With r2SCAN, we obtain for the SrHN(001) surface in Cmcm (film thickness 16.3 Å) a CBM depth below vacuum of 1.1 eV. With r2SCAN, we obtain for a sheet of Mo5Se8Te2 in Cm (2 layers) a CBM depth below vacuum of 3.9 eV.